{"formula": "Ag5Gd2In3O10", "sg": "#166", "xc": "r²SCAN", "volume per atom [Å³ per atom]": 16}
{"formula": "NaBO2", "sg": "#14", "lab value": "NaBO2 (R-3c): density = 2464 kg/m³ (298 K)", "xc": "r²SCAN", "ρ_calc [g/cm3]": 2.65, "energy relative to competing phases [meV per atom]": 42, "E_coh [eV per atom]": 5.63}
{"formula": "Gd2MnC2Br", "sg": "#38", "xc": "r2SCAN+rVV10", "ρ_calc [g/cm3]": 7.20, "E_coh [eV per atom]": 5.55, "electronic density of states at the Fermi level N(EF) [per eV per atom]": 0.387}
{"formula": "Y2TcO5", "sg": "C2/m", "xc": "r²SCAN", "maximum local magnetic moment [Bohr magnetons]": 1.25, "μ0M [T]": 0.00, "magnetic energy difference ΔE = E_other − EFM (lowest-energy other order) [meV per magnetic atom]": -191}